With r2SCAN+U+rVV10, we obtain for CoC8O4F4·4H2O(011) (P-1) (F termination above H) a F surface-atom displacement along the outward normal, referenced to the slab center of 0.03 Å.

With r²SCAN, we obtain for a neutral Al monovacancy (VAl) in Al2Nb3C (P4132) (aluminum-rich environment) a formation energy of 2.87 eV.

With r2SCAN with HSE06 band edges, we obtain for Fe on the Mg site (FeMg) in CdMg2O3 (P-3m1) a number of unpaired spins in charge state +3 of 3, a number of unpaired spins in charge state +1 of 5 and a number of unpaired spins in charge state 0 of 4.

Calculations on α-Cu2P2O7(10-1) (O termination above O (out of CuO), O (out of PO), P (out of PO), Cu (out of CuO) and O, from the bulk band edges) with HSE06 yield an ionization potential of 9.46 eV.